Task: estimate the r²SCAN+rVV10 with HSE06 band edges result for antimony incorporated on the boron sublattice (Sb_{B}) in h-boron nitride.
Answer: (+/2+) defect level above the top of the valence band 0.15 eV, (+/2+) defect level below the bottom of the conduction band 5.37 eV, (0/+) defect level above the top of the valence band 0.70 eV, donor ionization energy (0/+) 4.82 eV, (2-/0) defect level above the top of the valence band 4.82 eV and (2-/0) defect level below the bottom of the conduction band 0.70 eV

Task: estimate the HSE06 result for Ta on Zr's site next to interstitial O in monoclinic ZrO2 [P21/c] (remark: Ta_Zr–O_i(-2) is lower with its parts further apart; shallow levels aren't counted).
Answer: lower limit of the stable charge-state range -2 e

Q: What does HSE06 give for the (100) monoclinic NbZrO4 surface [C2/m] (O termination above Nb, O and O, from the bulk band edges)?
A: The electron affinity is 3.83 eV.

Q: What does r²SCAN give for the (102) surface of AgCu2AsS4 [I-42m] (ending in S over AgCu2AsS2)?
A: The out-of-plane displacement of outer sulfur atoms (positive away from the slab centre) is 0.17 Å.